DFT results

| Formula | Space group | Functional | Result |
|---|---|---|---|
| SrGdCuSe2S | Cmcm | r²SCAN | electrons per atom (filled shells, Gd 5d) 2.0; electrons per atom (filled shells, Gd 4f) 7.1; band centre from the valence band top (filled shells, Gd 4f) -4.82 eV; electrons per atom (filled shells, Cu 3d) 9.7; band centre from the valence band top (filled shells, Cu 3d) -1.83 eV; electrons per atom (filled shells, Se 4p) 4.9 |
| C6H4N3NaO3S | P21/c | r2SCAN+rVV10 | electrons per atom (filled shells, C 2p) 2.8; band centre from the valence band top (filled shells, C 2p) -4.61 eV; electrons per atom (filled shells, O 2p) 4.9; band centre from the valence band top (filled shells, O 2p) -3.29 eV; electrons per atom (filled shells, N 2p) 2.9; band centre from the valence band top (filled shells, N 2p) -5.30 eV |
| CsMnInCl4 | P21/m | r2SCAN+U+rVV10 | electrons per atom (filled shells, Cs 5p) 6.0; band centre from the valence band top (filled shells, Cs 5p) -7.27 eV; electrons per atom (filled shells, Mn 3d) 5.2; band centre from the valence band top (filled shells, Mn 3d) -3.13 eV; electrons per atom (filled shells, In 5s) 1.9; band centre from the valence band top (filled shells, In 5s) -2.08 eV |
| In3Sn4Te8 | C2/m | r2SCAN+rVV10 | electrons per atom (filled shells, In 5s) 1.4; band centre from the Fermi level (filled shells, In 5s) -5.12 eV; electrons per atom (filled shells, In 5p) 1.6; electrons per atom (filled shells, Sn 5s) 1.8; band centre from the Fermi level (filled shells, Sn 5s) -6.30 eV; electrons per atom (filled shells, Sn 5p) 2.0 |
| LaPd9In2 | P4/mmm | r²SCAN | electrons per atom (filled shells, In 5s) 1.2; band centre from the Fermi level (filled shells, In 5s) -5.69 eV; electrons per atom (filled shells, In 5p) 1.8; band centre from the Fermi level (filled shells, In 5p) -3.62 eV |
| Pd2AuGa | P4/mmm | r²SCAN | electrons per atom (filled shells, Ga 4p) 2.1; band centre from the Fermi level (filled shells, Ga 4p) -4.43 eV |
| CaAu6In2 | C2/m | r²SCAN | electrons per atom (filled shells, Au 5d) 9.7; band centre from the Fermi level (filled shells, Au 5d) -4.70 eV; electrons per atom (filled shells, In 5s) 1.4; band centre from the Fermi level (filled shells, In 5s) -5.84 eV; electrons per atom (filled shells, In 5p) 2.4; band centre from the Fermi level (filled shells, In 5p) -3.82 eV |
| Pt2RhGe | P4/mmm | r²SCAN | electrons per atom (filled shells, Pt 5d) 8.9; band centre from the Fermi level (filled shells, Pt 5d) -3.83 eV; electrons per atom (filled shells, Rh 4d) 8.3; band centre from the Fermi level (filled shells, Rh 4d) -2.64 eV; electrons per atom (filled shells, Ge 4s) 1.5; band centre from the Fermi level (filled shells, Ge 4s) -9.05 eV |
| Ti5Sn | P-62m | r²SCAN | electrons per atom (filled shells, Ti 3d) 2.9; band centre from the Fermi level (filled shells, Ti 3d) -1.34 eV; electrons per atom (filled shells, Sn 5s) 1.4; band centre from the Fermi level (filled shells, Sn 5s) -8.49 eV; electrons per atom (filled shells, Sn 5p) 3.3; band centre from the Fermi level (filled shells, Sn 5p) -3.39 eV |
| Hf8Co3Cu | C222 | r²SCAN | electrons per atom (filled shells, Hf 5d) 3.1; band centre from the Fermi level (filled shells, Hf 5d) -1.87 eV; electrons per atom (filled shells, Co 3d) 7.9; band centre from the Fermi level (filled shells, Co 3d) -2.17 eV; electrons per atom (filled shells, Cu 3d) 9.6; band centre from the Fermi level (filled shells, Cu 3d) -4.04 eV |
| delafossite LuAgO2 | R-3m | r²SCAN | electrons per atom (filled shells, O 2p) 5.0; band centre from the valence band top (filled shells, O 2p) -2.81 eV |
| ordered Rb2.5K0.5Bi | P-6m2 | r2SCAN+rVV10 | electrons per atom (filled shells, Rb 4p) 6.0; band centre from the valence band top (filled shells, Rb 4p) -12.36 eV; electrons per atom (filled shells, K 3p) 6.0; band centre from the valence band top (filled shells, K 3p) -15.00 eV; electrons per atom (filled shells, Bi 6s) 1.8; band centre from the valence band top (filled shells, Bi 6s) -9.01 eV |
| SrGa2SiO6 | C2/c | r²SCAN | electrons per atom (filled shells, O 2p) 5.1; band centre from the valence band top (filled shells, O 2p) -2.28 eV |
| AgIn8Bi2 | C2/m | r²SCAN | electrons per atom (filled shells, Ag 4d) 9.8; band centre from the Fermi level (filled shells, Ag 4d) -5.17 eV; electrons per atom (filled shells, In 5s) 1.4; band centre from the Fermi level (filled shells, In 5s) -4.69 eV; electrons per atom (filled shells, In 5p) 1.7; band centre from the Fermi level (filled shells, In 5p) -3.36 eV |
| Ag3AuTe2 | P-1 | r2SCAN+rVV10 | electrons per atom (filled shells, Te 5p) 4.6; band centre from the Fermi level (filled shells, Te 5p) -2.84 eV |
| V5Ni4P4 | I4/m | r²SCAN | electrons per atom (filled shells, V 3d) 4.1; band centre from the Fermi level (filled shells, V 3d) -2.26 eV; electrons per atom (filled shells, Ni 3d) 8.8; band centre from the Fermi level (filled shells, Ni 3d) -2.50 eV; electrons per atom (filled shells, P 3p) 3.8; band centre from the Fermi level (filled shells, P 3p) -5.55 eV |